DFT results

Q: What does DFT (r2SCAN) give for AgZn2BO4 [No. 121]?
A: The peak center of the strongest Raman line is 814 1/cm, the strongest Raman peak area as % of total spectral area is 21, the scattering efficiency of the strongest Raman line is 24 ×10⁻⁹ per cm per sr, the total Raman scattering efficiency is 120 ×10⁻⁹ per cm per sr and the average electronic dielectric constant is 4.31.

Task: estimate the DFT (r2SCAN) result for MoN [No. 194] (300 K) (remark: metallic, and in good metals electrons carry most of the heat; the lattice part leaves out scattering by electrons, so may be too high).
Answer: electronic thermal conductivity κe at 300 K estimated using the Wiedemann-Franz law 39 W m-1 K-1, κ_lat 25 W m-1 K-1, κL (isotopically pure) 31 W m-1 K-1, lattice thermal conductivity including grain-boundary scattering (100 nm grains) 17 W m-1 K-1, lattice thermal diffusivity αL 7.8 mm²/s, constant-volume heat capacity 3.16 MJ/(m³ K) and anharmonic linewidth/frequency (heat-capacity-weighted, %) 0.75
When MoN (phase not stated) is measured, the thermal conductivity is 16 W/(m K) (ceramic, 298 K, pressed and sintered).

Task: estimate the r²SCAN + spin-orbit coupling result for holes in K3CaHP2O8 [No. 12].
Answer: peak relaxation-time-normalized power factor at 300 K 8.8 ×10¹⁰ W/(m K² s), peak relaxation-time-normalized power factor at 600 K 18 ×10¹⁰ W/(m K² s) and peak relaxation-time-normalized power factor at 900 K 21 ×10¹⁰ W/(m K² s)

Q: What does r²SCAN+rVV10 give for AcCl3 [No. 176]?
A: The theoretical direct gap Eg,dir with spin-orbit coupling included is 5.50 eV.

Task: estimate the r²SCAN+U result for CrZrTaO6 [No. 102] (300 K).
Answer: phonon frequency at 50% of cumulative κ_lat (grain size 100 nm) 92 1/cm and phonon frequency at 90% of cumulative κ_lat (grain size 100 nm) 265 1/cm

Task: estimate the r²SCAN + spin-orbit coupling result for AgSn2TeS3 [R-3m] (remark: The undoped crystal's own electrons and holes change the coefficient by 10 μV/K or more up to 10¹⁹ per cm³ at 300 K, up to 10²⁰ at 600 K and up to 10²¹ at 900 K, and the second set's often at heavier doping and lower temperature too. Those values, of which some even have their sign reversed, hang on the gap, and on giving electrons and holes the same relaxation time. r2SCAN usually makes a gap too narrow. HSE06 gives these bands a gap of 0.49 eV).
Answer: Seebeck coefficient at zero doping and 300 K with 1/τ(E) ∝ DOS(E) -180 uV/K, Seebeck coefficient at zero doping and 600 K with 1/τ(E) ∝ DOS(E) -116 uV/K and Seebeck coefficient at zero doping and 900 K with 1/τ(E) ∝ DOS(E) -96 uV/K

Q: What does DFT (r2SCAN) give for GaNb(PO4)2(SO4) [No. 9]?
A: The refractive index n for polarisation along θ = 19° from z, φ = 180° from x is 1.722, the refractive index nb (E ∥ b) is 1.754 and the refractive index n for polarisation along θ = 71° from z, φ = 0° from x is 1.773.

Task: estimate the DFT (r2SCAN) result for Ge4SeS3 [Pm].
Answer: Kurtz–Perry effective second-harmonic generation coefficient dKP 52.6 pm/V, maximum SHG coefficient d for parallel pump and harmonic polarizations 90.9 pm/V and Miller's rule coefficient Δ 0.036 pm/V

Task: estimate the r²SCAN + spin-orbit coupling result for SrAs3 [No. 12] (remark: The undoped crystal's own electrons and holes change the coefficient by 10 μV/K or more up to 10²⁰ per cm³ at 300 K, up to 10²⁰ at 600 K and up to 10²⁰ at 900 K, and the second set's often at heavier doping and lower temperature too. Those values, of which some even have their sign reversed, hang on the overlap, and on giving electrons and holes the same relaxation time. r2SCAN can close a real gap).
Answer: thermopower S at 300 K (undoped, direction of third-highest electrical conductivity) 8 uV/K, thermopower S at 600 K (undoped, direction of third-highest electrical conductivity) -34 uV/K and thermopower S at 900 K (undoped, direction of third-highest electrical conductivity) -73 uV/K

Q: What does HSE06 + spin-orbit coupling give for holes in WO(P2O7) [C2/m] (remark: The holes are so heavy that they may hop rather than move in bands, which the calculation assumes)?
A: The S (600 K, doping 1e+18 cm⁻³) is 764 uV/K, the S (600 K, doping 1e+19 cm⁻³) is 566 uV/K, the S (600 K, doping 1e+20 cm⁻³) is 366 uV/K and the S (600 K, doping 1e+21 cm⁻³) is 160 uV/K.

Task: estimate the DFT (r2SCAN) result for SnTaNbO6 [No. 8] (remark: signs depend on the cell's orientation).
Answer: second-order non-linear optical coefficient d31 3.89 pm/V, second-order non-linear optical coefficient d12 -2.64 pm/V, second-order non-linear optical coefficient d33 1.17 pm/V, second-order non-linear optical coefficient d11 0.92 pm/V, second-order non-linear optical coefficient d32 0.20 pm/V and second-order non-linear optical coefficient d13 0.15 pm/V

Task: estimate the DFT (r2SCAN) result for CdSiN2 [I-42d].
Answer: root-mean-square displacement of Cd along one axis at 298 K 0.075 Å, root-mean-square displacement of Si along one axis at 298 K 0.054 Å and root-mean-square displacement of N along one axis at 298 K 0.065 Å